Computed values

The band of the rock of CH3 bonded to C (mixed with the C-C stretch of CH3 bonded to C; the 2nd highest in wavenumber of 3 such; 3 modes per cell) at the reacting site after the step N-H* + Hf(NEtMe)4 → N-Hf(NEtMe)3* + HNEtMe on α-cristobalite SiO2(101) with 4.9 NH2 per nm² (1.6 nm² cell) was studied in GGA-PBEsol (remark: not checked against measurements; one of several forms of this termination; the product may have lower forms), where its per-cell infrared absorption intensity for light polarized normal to the surface equals 1.2 km/mol.